Sc2RhGa in P4/mmm by r2SCAN => density 6.17 g/cm^3, signed distance to the hull of all other phases (positive above) 24 meV atom⁻¹, cohesive energy E_c 4.94 eV/atom, total DOS at the Fermi energy 0.53 per eV per atom
BaPbTeO6 in P312 by r2SCAN+rVV10 => density 6.39 g/cm^3, signed distance to the hull of all other phases (positive above) -20 meV atom⁻¹, cohesive energy E_c 4.47 eV/atom
SbOBr in P4/nmm by r2SCAN+rVV10 => density 6.09 g/cm^3, signed distance to the hull of all other phases (positive above) 30 meV atom⁻¹, cohesive energy E_c 3.48 eV/atom
UFe2GeSi in I4mm by r2SCAN => density 9.19 g/cm^3, signed distance to the hull of all other phases (positive above) 2 meV atom⁻¹, cohesive energy E_c 5.01 eV/atom, total DOS at the Fermi energy 0.56 per eV per atom
Ra2ZnP2 in Ibam by r2SCAN+rVV10 => density 6.36 g/cm^3, signed distance to the hull of all other phases (positive above) -47 meV atom⁻¹, cohesive energy E_c 3.41 eV/atom
ScMg3 in P4/nmm by r2SCAN => density 2.13 g/cm^3, cohesive energy E_c 2.31 eV/atom, total DOS at the Fermi energy 0.368 per eV per atom
NaYS2 (sodium yttrium sulfide) in R-3m by r2SCAN => density 3.24 g/cm^3, signed distance to the hull of all other phases (positive above) -164 meV atom⁻¹, cohesive energy E_c 4.92 eV/atom
LaRu3B2 in P6/mmm by r2SCAN => density 9.46 g/cm^3, signed distance to the hull of all other phases (positive above) 51 meV atom⁻¹, cohesive energy E_c 6.30 eV/atom, total DOS at the Fermi energy 0.65 per eV per atom